iridium oxide IrO2 [P4_2/mnm], (001) face, film thickness 4.7 Å
functional: GGA-PBE
remark: doubtful: it includes the strain energy of another functional's geometry
γ_surf: 2.62 J m-2

In2GaAlP4 [Cm], (010) surface, 10.0 Å film
functional: GGA-PBEsol
γ_surf: 0.79 J m-2

ordered In0.5Ga0.5P [Pmn2_1], (100) face, film thickness 10.0 Å
functional: r2SCAN+D3(BJ)
remark: doubtful: it includes the strain energy of another functional's geometry
γ_surf: 0.92 J m-2

Ti-Ta-Ru compound TiTaRu2 [P4/mmm], (110) face, film thickness 6.5 Å
functional: GGA-PBE
remark: doubtful: it includes the strain energy of another functional's geometry
γ_surf: 2.27 J m-2